Computed values

Q: What does DFT (PBEsol) give for ordered Sr₀.₅Ca₂.₅GeO [I4/mmm, no. 139] (remark: doubtful: the cell and its end members may not have kept one structure)?
A: The energy of mixing from Ca3GeO and Sr3GeO in the Pm-3m structure is 13.37 meV/atom.